Zr4Nb2C3N3 in P-3m1 was studied in PET-OMat-S (machine-learned potential), where its polycrystalline shear modulus in the Voigt-Reuss-Hill approximation equals 151.4 GPa, its VRH-averaged elastic modulus E equals 377.0 GPa, its elastic modulus C11 equals 445.5 GPa, its elastic modulus C12 equals 140.2 GPa, its elastic modulus C13 equals 158.2 GPa and its elastic modulus C33 equals 412.2 GPa.